DFT results

formula	case	method	remark	solution energy (taking up fluorite CeO2 and giving off monoclinic HfO2) [eV per Ce]	magnitude of the dopant-induced change in the vacuum potential step across the slab [eV]
T-phase (P42/nmc) HfO2 (101) film with 6 layers of metal ions and vacuum on both sides	indexed on a 3.6 × 3.6 × 5.2 Å cell, bare, doped with 1 Ce for Hf per 45 Å² cell, dopants in the middle layers	r2SCAN+rVV10	not checked against measurements	0.400	0.01